compound, space group, case, theory, remark, isotropic hyperfine constant a(²⁹Si) [MHz], ²⁹Si dipolar hyperfine coupling T (A∥ = a_iso + 2T) [MHz]
4H-SiC, P63mc, "complex formed by a vacant silicon site and vanadium on the silicon site, 4H polytype, charge -1, spin 1, on the hexagonal site of Si and the quasi-cubic site of Si, about Cs symmetry, nucleus: Si with 4 C at 1.84 to 1.90 Å, 1.84 Å from the atom with the most spin", PBEsol on HSE06 geometries, the isotropic part lacks core polarization, 9.95, 0.04
diamond cubic Si, Fd-3m, "Ga on Si's site next to Pt on Si's site, charge 0, spin 1/2, about Cs symmetry, nucleus: Si with 4 Si at 2.35 to 2.36 Å, 3.95 Å from the atom with the most spin, mean of 2 alike", PBEsol on HSE06 geometries, the isotropic part lacks core polarization, -22.0, -3.98